Task: estimate the one-shot HSE06 on r²SCAN+rVV10 orbitals and geometries result for a free-standing (001) film of 6 cation layers cut from antipolar orthorhombic (Pbca) ZrO2 (indexed on a 10.1 × 5.3 × 5.1 Å cell, bare, doped with 1 Si for Zr per 53 Å² cell, dopants in the second cation layer) (remark: the same calculation in r2SCAN+rVV10 missed its lab check).
Answer: energy change on moving Si from the middle of the film to this site (negative if favorable) -1.387 eV per Si